Computed values

SH/H-terminated Ge(100)-(2×1) (one of each per dimer, all SH on the same side of the dimer row), In atom (in C2H6In; bonded to 2 C, and to 2 S of the surface) of the adsorbed product of the step S-H* + InMe3 → S-InMe2* + CH4, surface coverage 0.78 nm⁻²
functional: r2SCAN+rVV10
remark: the product may have lower forms
shortest bond length In-C: 2.15 Å
longest bond length In-C: 2.16 Å
shortest bond length In-S (to the surface): 2.51 Å
longest bond length In-S (to the surface): 2.78 Å
height above the adsorbate-free surface's top heavy atom: 1.3 Å